| compound | case | theory | result |
|---|---|---|---|
| [CrO₃(C₂H₅NO₂)] in water | tetrahedral, singlet, ligand bound by 1 carboxyl O, protonated at amine N; ligand, in any protonation state: glycinate | B3LYP-D4/C-PCM with no outer waters | N-H bond distance (most positive H) 1.029 angstrom; zero-point energy 245.2 kJ/mol; CN_Cr 4 |
| [Fe(C₂H₄NO₂)₃] in water | distorted octahedral, sextet, ligand bound by 3 amine N and 3 carboxyl O; ligand, in any protonation state: glycinate | B3LYP-D4/C-PCM with no outer waters | N-H bond distance (most positive H) 1.023 angstrom; zero-point energy 553.3 kJ/mol; CN_Fe 6 |
| [Zn(C₂H₄NO₂)₃]⁻ in aqueous solution | distorted octahedral, singlet, ligand bound by 3 amine N and 3 carboxyl O; ligand, in any protonation state: glycinate | B3LYP-D4/C-PCM with no outer waters | N-H bond distance (most positive H) 1.021 angstrom; zero-point energy 549.1 kJ/mol; CN_Zn 6 |